Calculated properties

Q: What does r2SCAN+D3(BJ) give for triclinic gallium sulfide (GaS₂) (P1̄)?
A: The energy of formation is -0.6 eV per atom.

Task: estimate the SevenNet-l3i5 (machine-learned potential) result for Mn2CrCGe (I4/mcm).
Answer: energy of formation -0.1 eV per atom

Q: What does DFT (r2SCAN) give for tetragonal V-W-Ru compound V₅WRu₄ (P4/mmm)?
A: The energy of formation is -0.3 eV per atom.

Q: What does hybrid DFT (HSE06) give for MnAu8Cu2 (C2/m) (remark: doubtful: it includes the strain energy of another functional's geometry)?
A: The energy of formation is -0.1 eV per atom.